HSE gives a Hf substitutional on W (Hf_{W}) in MoW2Ta2 (R-3m, rhombohedral) (1 in every 14 substituted) a D(E) averaged from about 0.4 eV below to about 0.4 eV above E_F of 0.545 states/eV per atom. OFR2 gives a Hg substitutional on In (Hg_{In}) in InPdHf (P31m, trigonal) (1 in every 9 substituted) a D(E) averaged from about 0.4 eV below to about 0.4 eV above E_F of 0.476 states/eV per atom. r²SCAN gives MgCoZn11 (P-1) a D(E) averaged from about 0.4 eV below to about 0.4 eV above E_F of 0.330 states/eV per atom. r²SCAN gives a Fe substitutional on W (Fe_{W}) in D019 Ir3W (P6_3/mmc, hexagonal) (1 in every 6 substituted) a D(E) averaged from about 0.4 eV below to about 0.4 eV above E_F of 0.482 states/eV per atom, a degree of spin polarisation around E_F of -0.37 %, a total magnetic moment per cell of 4.704 μ_B and a largest on-site spin moment of 3.510 μ_B. r²SCAN predicts that a Pb substitutional on Hf (Pb_{Hf}) (13-fold site) in Hf3Te2 (I4/mmm, tetragonal) (1 in every 15 substituted) has a D(E) averaged from about 0.4 eV below to about 0.4 eV above E_F of 0.502 states/eV per atom. HSE gives an In substitutional on Sn (In_{Sn}) in Sn3PtIr2La3 (P31m, trigonal) (1 in every 9 substituted) a D(E) averaged from about 0.4 eV below to about 0.4 eV above E_F of 0.418 states/eV per atom. SCAN+rVV10 gives Mn substituting for Nb in NbS (P-3m1) (1 in 18) a D(E) averaged from about 0.4 eV below to about 0.4 eV above E_F of 0.545 states/eV per atom, a degree of spin polarisation around E_F of -2.14 %, a total magnetic moment per cell of 4.041 μ_B and a largest on-site spin moment of 3.848 μ_B. r²SCAN gives a Si substitutional on Ge (Si_{Ge}) in Co6BGe2 (P-62m, hexagonal) (1 in every 6 substituted) a D(E) averaged from about 0.4 eV below to about 0.4 eV above E_F of 0.799 states/eV per atom, a degree of spin polarisation around E_F of -70.14 %, a total magnetic moment per cell of 21.92 μ_B and a largest on-site spin moment of 1.346 μ_B. GGA-PBEsol predicts that a neutral Ni antisite on the Ag site (Ni_{Ag}) in AgNiS4 (P2/c, monoclinic) (24-atom supercell) has a D(E) averaged from about 0.4 eV below to about 0.4 eV above E_F of 0.509 states/eV per atom. HSE03 gives a neutral Ta antisite on the Te site (Ta_{Te}) (site 3 of 4) in WTa2Se2Te4 (P3m1, trigonal) (36-atom supercell) (remark: doubtful: the cells may differ in a second way, such as a distortion that only some of them made, so their differences needn't come from the stated change) a D(E) averaged from about 0.4 eV below to about 0.4 eV above E_F of 0.362 states/eV per atom. r2SCAN+rVV10 gives a neutral Rh vacancy (V_{Rh}) in Ni2RhFe (P4/mmm, tetragonal) (32-atom supercell) a D(E) averaged from about 0.4 eV below to about 0.4 eV above E_F of 0.673 states/eV per atom, a degree of spin polarisation around E_F of -40.79 %, a total magnetic moment per cell of 42.73 μ_B and a largest on-site spin moment of 3.301 μ_B. HSEsol predicts that a neutral Mg antisite on the Sn site (Mg_{Sn}) in SnZr2Mg (I4/mmm, tetragonal) (36-atom supercell) has a D(E) averaged from about 0.4 eV below to about 0.4 eV above E_F of 0.579 states/eV per atom. DFT-LDA predicts that AlZr3C2 MAX phase has a D(E) averaged from about 0.4 eV below to about 0.4 eV above E_F of 0.325 states/eV per atom. mBEEF predicts that Ir4Ca4SO13 (C2, monoclinic) (dopants far apart) has a D(E) averaged from about 0.4 eV below to about 0.4 eV above E_F of 0.672 states/eV per atom. r2SCAN+D3(BJ)-ATM predicts that a neutral Pt vacancy (V_{Pt}) (site 1 of 5) in Pt14HfMg (P4/mmm, tetragonal) (32-atom supercell) has a D(E) averaged from about 0.4 eV below to about 0.4 eV above E_F of 1.000 states/eV per atom. DFT-LDA predicts that Ti10BC5Si4 (P2/m, monoclinic) has a D(E) averaged from about 0.4 eV below to about 0.4 eV above E_F of 0.329 states/eV per atom.